DFT-PBE run on thortveitite-type magnesium diarsenate (space group C2/m), (110) facet, 15.5 Å thick (remark: doubtful: the cells may differ in a second way, such as a distortion that only some of them made, so their differences needn't come from the stated change) finished: surface energy = 0.42 J m⁻²
AM05 run on L10 FeNi (space group P4/mmm), (110) facet, 3.5 Å thick finished: surface energy = 2.99 J m⁻²
WC run on tetragonal tungsten silicide (space group I4/mmm), (001) facet, 3.9 Å thick (remark: doubtful: it includes the strain energy of another functional's geometry) finished: surface energy = 2.63 J m⁻²
DFT-PBEsol run on monoclinic silver(I) carbonate, (001) facet, 14.8 Å thick finished: surface energy = 0.40 J m⁻²